Benchmark for PBr3 (Pnma)

Density
- experiment: 3.47 g/cm³ (from unit cell)
- calculated, PBE+D3: 3.48 g/cm³
- calculated, r2SCAN+rVV10: 3.56 g/cm³
- calculated, r2SCAN+D4: 3.42 g/cm³